r²SCAN predicts that O solute at the Σ13 (510)/[001] symmetrical tilt grain boundary of bcc Mo (area per solute atom of 0.76 nm²) (remark: not checked against measurements) has a solute energy at the most stable free-surface site on either side of the fracture, relative to interstitial solution in bulk Mo (negative = segregates) of -4.23 eV.